Rh5Zn in Cmmm / r2SCAN / saturation magnetic polarisation Js 0.073 T / spin polarization ratio at the Fermi level 0.0 %
Ba4Pd3Pt in Pmm2 / r2SCAN / partial DOS of Ba 5d states at EF per eV and Ba atom 0.11 / partial DOS of Pd 4d states at EF per eV and Pd atom 0.042 / partial DOS of Pt 5d states at EF per eV and Pt atom 0.047
IrPdP (iridium palladium phosphide) in P4/nmm / r2SCAN / average QTAIM charge of Ir -0.26 e / average QTAIM charge of Pd 0.06 e / average QTAIM charge of P 0.20 e
Ca-Cu-Sn compound Ca₆Cu₂Sn₇ in C2/m / r2SCAN / C11 82.7 GPa / C12 31.6 GPa / C13 29.4 GPa / C22 81.5 GPa / C23 26.7 GPa / C33 97.9 GPa
Ca2Pd3Bi5 in Cmc21 / r2SCAN+rVV10 / heat of formation -0.53 eV atom⁻¹
Cs3RhCl6 in C2/m / r2SCAN+rVV10 / bulk modulus K 20 GPa
Sc₈AsP₃Te₄ in R3̄m / r2SCAN / P 3p electron count per atom (filled states) 4.1 / phosphorus 3p band centre (filled states only, Fermi level at zero) -3.53 eV / Te 5s electron count per atom (filled states) 1.7 / tellurium 5s band centre (filled states only, Fermi level at zero) -12.24 eV / Te 5p electron count per atom (filled states) 4.7 / tellurium 5p band centre (filled states only, Fermi level at zero) -3.85 eV
La-Ag-Au-Zn compound La₂AgAu₄Zn₃ in P4̄m2 / r2SCAN / interband part of Im ε(ω) at a photon energy of 3 eV 7.5 / interband part of Im ε(ω) at a photon energy of 5 eV 6.8
C₈H₈O₂ in P1̄ / r2SCAN+rVV10 / C44 21.5 GPa / C55 8.2 GPa / C66 7.7 GPa / C14 0.4 GPa / C15 1.5 GPa / C16 1.1 GPa
KBiVCl₆ (potassium bismuth vanadium chloride) in P3̄1c / HSE06 / calculated band gap 3.15 eV
TlYMnSe₃ (thallium yttrium manganese selenide) in Cmcm / r2SCAN+rVV10 shifted to the HSE06 gap / a-axis refractive index at 589 nm 2.93 / n (E ∥ b, λ = 589 nm) 2.79 / n (E ∥ c, λ = 589 nm) 2.94
Ca₂(PO₄)Br in Pbcm / r2SCAN / volume 14.8 Å^3/atom
Mg₂Ag₃Ge (magnesium silver germanide) in P6₃/mmc / r2SCAN / free-carrier plasma energy without interband screening 4.93 eV / lowest unscreened intraband plasma energy over electric-field directions 4.17 eV / lowest bulk plasmon energy 11.21 eV / localised surface plasmon Q factor (−ε1/ε2) for 633 nm light 0.48 / solar energy absorption of an opaque layer 33 % / T_lum (film thickness 10 nm) 17 %
Sr-Ni-Zn compound Sr₂Ni₂Zn₃ in C2/m / r2SCAN / absorption cross section per particle volume (C_abs/V) for a small sphere immersed in water, 400 to 700 nm 23 μm²/μm³ / absorption cross section per particle volume (C_abs/V) for a small sphere immersed in water, 700 to 1350 nm 7.1 μm²/μm³
Zr₆TiSb₂ (zirconium titanium antimonide) in P6̄2m / r2SCAN / mean atoms-in-molecules (AIM) basin volume for Zr 19.2 Å^3 / mean atoms-in-molecules (AIM) basin volume for Ti 22.1 Å^3 / mean atoms-in-molecules (AIM) basin volume for Sb 31.9 Å^3
Mn-Pd-Pt compound MnPd₆Pt₅ in Cmmm / r2SCAN / maximum integrated spin magnetization within an atomic sphere 4.13 Bohr magnetons
InAlSb₂ (indium aluminum antimonide) in I4̄2d / HSE06 / calculated band gap 1.33 eV
SrPb₂As₂ (strontium lead arsenide) in R3̄m / r2SCAN+rVV10 / Sr-site Vzz 0.18 ×10²¹ V/m² / EFG asymmetry parameter η at the Sr site 0.00 / unsigned quadrupole coupling constant (QCC) of Sr 1.31 MHz / highest Sr NQR frequency 0.218 MHz / Pb-site Vzz -10.8 ×10²¹ V/m² / EFG asymmetry parameter η at the Pb site 0.00
Sr2NbN3 in Cmc21 / r2SCAN / Nb 4d electron count per atom (filled states) 3.3 / niobium 4d band centre (filled states only, valence band top at zero) -2.62 eV / N 2p electron count per atom (filled states) 4.4 / nitrogen 2p band centre (filled states only, valence band top at zero) -1.50 eV
Ca3Ni7Pd2 in R-3m / r2SCAN / density of states at the Fermi energy 0.60 per eV per atom
BaH(OH) in P4/nmm / r2SCAN / Ba 5p electron count per atom (filled states) 5.9 / barium 5p band centre (filled states only, valence band top at zero) -11.37 eV / O 2p electron count per atom (filled states) 5.3 / oxygen 2p band centre (filled states only, valence band top at zero) -3.11 eV / H 1s electron count per atom (filled states) 1.0 / hydrogen 1s band centre (filled states only, valence band top at zero) -1.33 eV
Mg-Ga-Sn compound MgGaSn in I4mm / r2SCAN / spectral width of the hyperbolic regime 0.00 eV / interband ε2 averaged over 800–2500 nm 45
La₄Sn₂Si (lanthanum tin silicide) in C2/m / r2SCAN / minimum lanthanum–silicon bond distance d_min 3.00 Å / shortest Sn–Sn bond length 3.03 Å
Tl6BrCl5 in C2/m / HSE06 / calculated band gap 2.94 eV
BaGdCo₂O₅ (barium gadolinium cobalt oxide) in P4/mmm / r2SCAN+U / absorption cross section per particle volume (C_abs/V) for a small sphere immersed in water, 400 to 700 nm 6.1 μm²/μm³ / absorption cross section per particle volume (C_abs/V) for a small sphere immersed in water, 700 to 1350 nm 16 μm²/μm³
La2CoN3 in Immm / r2SCAN / mean atoms-in-molecules (AIM) basin volume for La 18.6 Å^3 / mean atoms-in-molecules (AIM) basin volume for Co 11.5 Å^3 / mean atoms-in-molecules (AIM) basin volume for N 13.3 Å^3
Ti-Mo-Co compound Ti₂MoCo in Fm3̄m / r2SCAN / interband part of Im ε(ω) at a photon energy of 0.5 eV 54 / interband part of Im ε(ω) at a photon energy of 0.75 eV 55 / interband part of Im ε(ω) at a photon energy of 1 eV 40 / interband part of Im ε(ω) at a photon energy of 1.25 eV 44 / interband part of Im ε(ω) at a photon energy of 1.5 eV 35 / interband part of Im ε(ω) at a photon energy of 2 eV 28
Hf-V-Mn compound HfVMn₂ in Fm3̄m / r2SCAN / saturation magnetic polarisation Js 0.51 T / spin polarization ratio at the Fermi level -42 %
Zr-Mo-Zn compound Zr₅MoZn₄ in P4/mmm / r2SCAN / lightness in the CIE L*a*b* color space 77 / color coordinate a* 0.00 / CIELAB b* -1 / C*ab 1
Sr-Sc-Pt-Zn compound Sr₂ScPt₄Zn₃ in P4̄m2 / r2SCAN / unsigned quadrupole coupling constant (QCC) of Sc 9.88 MHz / highest Sc NQR frequency 2.12 MHz
BaMnCr₂O₈ (barium manganese chromium oxide) in P3̄m1 / HSE06 / calculated band gap 2.73 eV
C₂₈H₃₂O₄S₂ in P1̄ / HSE06 / calculated band gap 1.83 eV